Computed values

Within PBE, nickel gallate (space group R3m, No. 160) (ε_[0001] = +1.5%, uniaxial) is found to have a largest spin moment on one atom of 1.488 μB, an energy relative to the unstrained cell of 1.582 meV/atom and a uniaxial stress, positive in tension of 3.385 GPa.